Calculated properties

1. Sr₄PdZn₃ (Pmm2), neutral Znᵢ center, 32 atoms per supercell, pure elements as reference: r²SCAN energy of formation 0.64 eV
2. L21 HoAu₂In: PBEsol+SOC net magnetic moment μ 0.87 μB per atom
3. wurtz-stannite Ag₂CdSiS₄, Zn_{Cd} center, substituted fraction x = 1/4: r²SCAN substitutional energy -0.15 eV
4. AgAl₅ (P3m1), Cu_{Ag} center (site 2 of 2), substituted fraction x = 1/8: HSE06 substitutional energy -0.09 eV